{"compound": "cyclo[C(C(C)(CH3))CCC(CH)CHCH] adsorbed on Ru(0001)", "method": "optB88-vdW//rev-vdW-DF2", "remark": "the same calculation in rev-vdW-DF2 missed its lab check", "formation energy (against CH4(g) and H2(g)) [eV]": 10.05}
{"compound": "AlH(N(CH3)3)/Al3Ta(110) (Al-terminated)", "method": "RPBE//rev-vdW-DF2", "remark": "the same calculation in rev-vdW-DF2 missed its lab check", "formation energy (against Al(s), CH4(g), NH3(g) and H2(g)) [eV]": 3.23}
{"compound": "interstitial O2 in low-density a-InGaZnO4 (4.75 g/cm³)", "system": "at a site beside a void where it rests at charge 0 as a triplet O2 molecule, with O bonded to no metal, and O bonded to no metal, Fermi level at the conduction band minimum, against O2 gas", "method": "r2SCAN", "remark": "a learned potential made the glass; not checked against measurements, and a related check on crystals missed; without dispersion; one site in one model; in a larger cell the conduction band may take its electrons", "formation energy (charge -2) [eV]": -0.44}
{"compound": "HCO on tetragonal MoSi2(112) with Si termination", "method": "optB88-vdW//rev-vdW-DF2", "remark": "the same calculation in rev-vdW-DF2 missed its lab check", "formation energy (against CH4(g), H2O(g) and H2(g)) [eV]": 1.23}
{"compound": "O vacancy capturing one H in amorphous In-Ga-O (In:Ga = 1:2)", "system": "mean over 5 sites with 1 In + 2 Ga around the site, Fermi level at the conduction band minimum, against ½O2 and ½H2", "method": "HSE06", "remark": "a learned potential made the glass; not checked against measurements; some of its traps are shallow in r2SCAN, and may ionise in a larger cell", "formation energy (charge -1) [eV]": 4.64}
{"compound": "fluorine-on-oxygen substitutional defect in amorphous indium-gallium-zinc oxide (In:Ga:Zn molar ratio of 5:1:6)", "system": "at an O site originally bonded to Ga at 1.87 Å, Zn at 2.02 Å, Zn at 2.10 Å, Zn at 2.14 Å, Fermi level at the conduction band minimum, against ½F2 and ½O2", "method": "HSE06", "remark": "a learned potential made the glass; not checked against measurements; one site in one model; may include the glass's own relaxation", "formation energy (charge +1) [eV]": -1.41, "formation energy (charge -1) [eV]": 0.08}
{"compound": "an interstitial O2 molecule in amorphous In-Ga-Zn oxide (In:Ga:Zn = 3:1:2)", "system": "at a site beside a void where it rests at charge 0 as a triplet O2 molecule, with O bonded to Zn at 2.45 Å, and O bonded to no metal, Fermi level at the conduction band minimum, against O2 gas", "method": "HSE06", "remark": "a learned potential made the glass; not checked against measurements, and a related check on crystals missed; without dispersion; one site in one model; includes a lasting rearrangement of the glass", "formation energy (charge -1) [eV]": 0.97}
{"compound": "CCHCHCHCHCO* on Rh(111)", "method": "r2SCAN+rVV10//rev-vdW-DF2", "remark": "the same calculation in rev-vdW-DF2 missed its lab check; the slab's lower magnetic state isn't used", "formation energy (against CH4(g), H2O(g) and H2(g)) [eV]": 6.12}
{"compound": "Mo(HN(CH3)2)N adsorbed on Mo/N-terminated β-Mo2N(001)", "method": "rev-vdW-DF2", "remark": "this method missed its lab check; the program warned about an electronic state", "formation energy (against Mo(s), CH4(g), NH3(g) and H2(g)) [eV]": 1.43}
{"compound": "adsorbed cyclic C(CH2CH3)CH2CH2CH2CH2 on the CoAl(110) surface exposing both Al and Co", "method": "RPBE//rev-vdW-DF2", "remark": "the same calculation in rev-vdW-DF2 missed its lab check; some starts fell apart, so it may be short-lived", "formation energy (against CH4(g) and H2(g)) [eV]": 7.40}
{"compound": "substitutional F on the O site in amorphous In-Zn-O (In:Zn = 1:3)", "system": "at an O site originally bonded to Zn at 1.97 Å, Zn at 1.99 Å, Zn at 2.06 Å, In at 2.22 Å, Fermi level at the conduction band minimum, against ½F2 and ½O2", "method": "DD-PBE0", "remark": "a learned potential made the glass; not checked against measurements; one site in one model", "formation energy (charge +1) [eV]": -0.71, "formation energy (charge -1) [eV]": 2.33}
{"compound": "atomic O adsorbed on Al-terminated θ-CuAl2(001) precovered with 10.9 O per nm²", "system": "1.46 nm² cell", "method": "RPBE//rev-vdW-DF2", "remark": "the same calculation in rev-vdW-DF2 missed its lab check on clean surfaces; the surface itself rearranges; the layer rearranges into a higher form than its reference, and a lower one may exist; the layer has a lower arrangement that the search missed; may include a further rebuilding of the surface", "formation energy (against H2O(g) and H2(g)) [eV]": -2.12, "change in adsorption energy from the clean surface (positive if weaker) [eV]": -0.38}
{"compound": "HCOO on Mo(110) with 2.7 preadsorbed CH2CHCH2 per nm²", "system": "1.12 nm² cell", "method": "r2SCAN+rVV10//rev-vdW-DF2", "remark": "the same calculation in rev-vdW-DF2 missed its lab check on clean surfaces", "formation energy (against H2O(g), CH4(g) and H2(g)) [eV]": -0.09, "change in adsorption energy from the clean surface (positive if weaker) [eV]": 0.02}
{"compound": "interstitial H in amorphous In-Ga-Zn oxide (In:Ga:Zn = 2:1:1)", "system": "mean over 4 sites with 1 In around the site, Fermi level at the conduction band minimum, against ½H2", "method": "HSE06", "remark": "a learned potential made the glass; not checked against measurements", "formation energy (charge -1, counting only the hydride at -1) [eV]": 1.25}
{"compound": "Ti(NH2)I2 adsorbed on the N/Ti-terminated TiN(100) surface", "method": "rev-vdW-DF2", "remark": "this method missed its lab check", "formation energy (against Ti(s), HI(g), NH3(g) and H2(g)) [eV]": -5.29}
{"compound": "atomic Cu adsorbed on Cu(111)", "method": "r2SCAN+rVV10//rev-vdW-DF2", "remark": "the same calculation in rev-vdW-DF2 missed its lab check", "formation energy (against Cu(s)) [eV]": 0.97}